First-principles data

According to HSE06 ΔSCF on r²SCAN+rVV10 geometries, a surface O atom (bonded to 2 Si; 4.9 Å below the surface's top heavy atom; one of 17 alike) of amorphous SiO2 with 2.1 OSiMe3 and 2.1 OH per nm² (remark: its lab check passed, but had no case like this; one small patch, and a learned potential made the glass; the surface is metastable, as it has a lower form) has an O 1s core ionization energy (vacuum-level reference, calibrated using one measured peak) of 537.46 eV and a ΔBE(O 1s) vs. the substrate peak of -0.09 eV. At the HSE06 ΔSCF on r²SCAN+rVV10 geometries level, a surface O atom (bonded to 2 Al, and to Al of the adsorbate; accepting an H bond from O; level with the adsorbate-free surface's top heavy atom) beside reacted AlMe (turned into CH4Al (with H from the slab, on O)) on hydroxylated α-Al2O3 (0001) facet with bridge-bonded OH at a surface concentration of 15.3/nm² (at a coverage of 0.73/nm²) (remark: its lab check passed, but had no case like this; other products may be lower) shows an O 1s binding energy (referenced to the vacuum level of the adsorbate-free surface, calibrated to one measured line) of 534.06 eV and a ΔBE(O 1s) vs. the substrate peak of -0.10 eV.